Calculations on a parallel bilayer of CdI2-type ZnBr2 on PtSe2 midway between AbC AbC and AbC BcA stacking (sites labeled bottom to top, uppercase for anions and lowercase for cations, strained to the same lattice parameter) with rev-vdW-DF2 (remark: not checked against measurements; sensitive to the choice of valence shells) yield an E − E(AbC AbC) of 13.85 meV per unit cell and a van der Waals gap (distance between facing atomic planes) of 3.262 angstrom. With r²SCAN+rVV10, we obtain for the reaction PH3(g) + Cl* → PH2* + HCl(g) (exchange with a surface group; the two bonds swap partners) at a surface Sn atom next to Ge on Cl-covered Ge(001)-2×1 (surface cell area 2.56 nm²) a zero-point vibrational contribution to the activation energy out of the adsorbed precursor state of -0.11 eV, a ZPE contribution to the saddle-point energy relative to the separated reactants of -0.03 eV, a change in zero-point energy on adsorption, before reaction of 0.08 eV and a change in the reaction energy on including ZPE, for separated reactants going to separated products of -0.02 eV. With ωB97M-V/SMD//B3LYP-D4 with no outer waters, we obtain for the aqueous conversion of [Ce(C4H2O4)(H2O)8]⁺ (capped square antiprismatic, doublet, ligand bound by 1 carboxyl O) to [Ce(C4H2O4)(H2O)7]⁺ (dodecahedral, doublet, ligand bound by 1 carboxyl O) (balanced by liquid water; ligand, in any protonation state: maleate) (remark: not checked against measurements) a ΔG° at 25 °C of -6.8 kJ mol⁻¹. Calculations on the Gd_Ga defect in indium gallium zinc oxide (ZnInGaO4) [R3m, no. 160] (ordered supercell, charge state 0, isotropic average) with HSE06 (partly with r²SCAN force constants) + T-matrix and Boltzmann transport (remark: the same calculation in r2SCAN missed its lab check; the real, disordered material conducts heat much less well) yield a number density of defects degrading the 300 K lattice thermal conductivity by 10% of 3.5e+19 per cm³ and a number density of defects degrading the 300 K lattice thermal conductivity by 50% of 9.5e+20 per cm³. With r²SCAN, we obtain for wurtzite GaN with Ca on 8.33% of the cation sites and Nb on 4.17% of the cation sites (stress-free, one quasi-random Ga42Ca4Nb2N48 cell) (remark: the same calculation in r2SCAN+rVV10 missed its lab check) an ε∞ (E ⊥ c) of 5.64 and an extraordinary component of the high-frequency dielectric tensor, E ∥ c of 5.81. With ωB97M-V/SMD//B3LYP-D4, we obtain for the third intermediate (INT3) in the aqueous H3PO4 cleavage of the Si-N bond of SiF3-N(CH3)2, a cluster model of SiCN (3 further explicit waters, etchant at 1 mol/L, associative path; at this point: adduct) a Si–N(leaving group) Wiberg bond index of 0.43, a charge of the central Si in Knizia's intrinsic atomic orbital scheme of 1.92 e and a partial charge on the leaving nitrogen from intrinsic atomic orbital analysis of -0.47 e. Calculations on the reaction F* + SiMe3* → SiMe3F (ligand's removal by a reducing agent's fragment; following SiMe3F → SiMe3* + F*; the grafted Si is bonded to three Ru of the surface) on bare Ru(0001) (1.01 nm² cell) with RPBE//r²SCAN+rVV10 (remark: not checked against measurements) yield a ΔE_rxn (separated products) of -1.23 eV. Calculations on the surface reaction Mo(CH2CHCHCH2)3_ads → Mo(CH2CHCHCH2)2(CH2CHCCH2)_ads + H_ads on Mo(110) with 1.7 × 10¹⁴ cm⁻² of preadsorbed CH2CHCHCH2 (1.75 nm² surface supercell) with harmonic transition-state theory on rev-vdW-DF2 (remark: this method missed its lab check on clean surfaces' barriers; any barrier to entering the layer is left out; may be too fast, as any rise to the separated fragments isn't counted) yield a log10(s_r) at 300 °C, with s_r the reactive sticking coefficient without blocking by the layer of 0.0. With r²SCAN with HSE06 band edges, we obtain for the As_i defect in zinc orthostannate (Zn2SnO4) [P4_122, no. 91] (remark: a lower state may be missing; an unsure finite-size correction; the host's gap may be too narrow) a (+3/+1) charge transition level above the VBM of 2.77 eV and a (+3/+1) charge transition level below the CBM of 0.50 eV. With HSE, we obtain for interstitial oxygen near the interface between amorphous HfO2 and the underlying amorphous InGaZn4O7 (on the a-InGaZn4O7 side, 1.0 Å from interface 2, bonds: 2 O at charge +2, 2 Hf and 1 Zn at charge -2) (remark: one site in one model; one charge is only metastable; the glass itself may hold the carrier; the defect moves or rebonds away from this site; not converged with the cell's size; its depth differs with its charge; this method missed its lab check) an E(0/-1) − E_V, with E_V of amorphous InGaZn4O7 of 2.62 eV, a trap depth below the conduction band of amorphous InGaZn4O7, 0/-1 transition of -0.14 eV, an E(0/-1) − E_V, with E_V of amorphous HfO2 of 2.64 eV and a trap depth below the conduction band of amorphous HfO2, 0/-1 transition of 2.92 eV. With HSE06 + a hydrogenic model with r²SCAN's band mass, we obtain for the C_As defect in ordered Ga0.875Al0.125As [F-43m, no. 216] (ordered alloy, 16e site, 1 Al + 3 Ga neighbours at a mean 2.45 Å) (remark: spin-orbit coupling matters here, and is left out; not checked against measurements) a (0/-1) charge transition level above the VBM of 0.04 eV and a (0/-1) charge transition level below the CBM of 1.45 eV. Calculations on the F-43m GaSb host with tin incorporated at 3.12% of the gallium lattice positions (5.5×10²⁰ cm⁻³) (neutral dopants in a periodic supercell, lattice constants fixed at the undoped r2SCAN+rVV10 values, without SOC) with LAK on r²SCAN geometries (remark: the same calculation in HSE06 missed its lab check; the sampled k-points may miss some valleys) yield a Fermi energy E_F above the valence-band maximum (VBM) of 1.184 eV, a shift of the absorption edge to higher energy of 0.459 eV, an electron Drude effective mass of 0.181 mₑ and a bare plasma energy of 2.04 eV. With LAK on r²SCAN geometries, we obtain for an In atom (bonded to 5 O; 2.76 Å from the defect) at interstitial H (charge -1; as a hydroxyl; nearest metals Zn at 2.6 Å, Zn at 2.6 Å, In at 2.6 Å, In at 2.8 Å and In at 2.8 Å) in amorphous In-Ga-Zn oxide (In:Ga:Zn = 2:1:3) (remark: such values missed their lab check, which had only other elements; a learned potential made the glass; it may ionize in a larger cell; metals trap two of the electrons, and in HSE06 such forms are almost never as stable as charge +1; includes a lasting rearrangement of the glass) a ¹¹⁵In quadrupolar coupling constant C_Q of -172 MHz. Calculations on the S_O–V_O pair in beta-gallium oxide [C2/m, no. 12] (3-fold Ga-coordinated O site (mean distance 1.91 Å) and 3-fold Ga-coordinated O site (mean distance 1.91 Å), total magnetic moment 0 μB for q = +2 and 1 μB for q = +1, metastable configuration for q = +2) with HSE (remark: one charge is never the lowest (negative U); one vibration describes it poorly; from an extrapolated curve; such barriers missed their lab check, and real ones can be far lower) yield a classical activation energy for electron capture at charge +2, from the CC diagram of 0.10 eV and a Marcus barrier height for electron trapping at the defect with charge +2 of 0.08 eV. Calculations on the product complex of the gas-phase protolysis InCp + HBr → InBr + CpH (total electron spin 0) with ωB97X-D3(BJ) yield a r(In–C) of the scissile bond of 3.16 angstrom, an In-C Mayer bond order (bond broken by the reaction) of 0.24, a r(H–Br) of the scissile bond of 5.37 angstrom, a H-Br Mayer bond order (bond broken by the reaction) of 0.00, an In–Br distance (bond formed in the reaction) of 2.57 angstrom and a MBO(In–Br) for the bond formed during the reaction of 0.85. With HSE06 on r²SCAN geometries, we obtain for an O atom (bonded to 4 In; to 3 In without the defect; 3.97 Å from the defect) at interstitial H (charge -1; as a hydroxyl; nearest metals In at 2.4 Å, In at 2.5 Å, In at 2.7 Å, In at 2.9 Å and In at 2.9 Å) in In2O3 with an amorphous structure (remark: such values missed their lab check; a learned potential made the glass; it may ionize in a larger cell; metals trap two of the electrons, and in HSE06 such forms are almost never as stable as charge +1; includes a lasting rearrangement of the glass) a ¹⁷O quadrupolar coupling constant C_Q of 3.59 MHz.